First-principles data

formula & symmetry & system & theory & DOS near E$_{F}$ (about ±0.4 eV) [states/eV per atom] \\
\hline
BaAu$_{2}$AgGa & I-4m2 & neutral gallium vacancy defect, calculated in a cell of 25 atoms & MS0 & 0.413 \\
fluorite-type PtAl2 & Fm-3m & Lu substituting for Pt, 1 in 16 & TM & 0.378 \\
InAlAs2 & Amm2 & - & GGA-PBEsol & 0.332 \\
dinickel germanide & P6$_{3}$/mmc & - & r²SCAN & 0.549 \\
Sr$_{2}$Ir$_{3}$PtGa$_{4}$ & P-4m2 & neutral platinum antisite on the iridium site (4-fold site), calculated in a cell of 30 atoms & HSE & 0.308 \\
MgNb3O8 & Cm & Cl substituting for O (site 2 of 8), 12.5% Cl & vdW-DF3-opt2 & 0.367 \\
MgY$_{2}$N & P6$_{3}$/mmc & - & r²SCAN & 0.824 \\
C11b Ti$_{2}$Pd & - & yttrium atom occupying a titanium lattice site, 1 in every 18 substituted & r²SCAN & 0.727 \\
CoAl3 & P42/mnm & - & GGA-PBEsol & 0.307 \\
rock-salt titanium carbide & - & germanium atom occupying a carbon lattice site, 1 in every 27 substituted & HSE & 0.110 \\
Mo2GaC MAX phase & P63/mmc & Sb substituting for Mo, 1 in 16 & r2SCAN+SOC & 0.573 \\
PdWP$_{2}$ & P6$_{3}$/mmc & selenium atom occupying a phosphorus lattice site, 1 in every 16 substituted & HSE & 0.202 \\
Y$_{5}$Rh$_{2}$Pt & Fmmm & neutral platinum antisite on the rhodium site, calculated in a cell of 32 atoms & HSE & 0.648 \\
PtTa2Se6 & - & Sn substituting for Ta in a sheet, 1 in 6 & r²SCAN & 0.220 \\
NbW$_{2}$MoS$_{8}$ & Imm2 & neutral sulfur vacancy defect (site 3 of 4), calculated in a cell of 24 atoms & HSE06+D3(BJ) & 0.233 \\
BaMg$_{2}$Ge$_{2}$ & I4/mmm & lead atom occupying a magnesium lattice site, 1 in every 10 substituted & MS2 & 0.373 \\